We ran r2SCAN meta-GGA on a (01$\bar{2}$)-oriented surface of copper zinc gallium sulfide CuZn$_{3}$GaS$_{5}$ in P1, no. 1 and found that its specific surface energy is 0.50 J/m^2.
We ran r2SCAN meta-GGA on the (210) surface of Mg6GeO8 in Fm-3m and found that its specific surface energy is 1.73 J/m^2.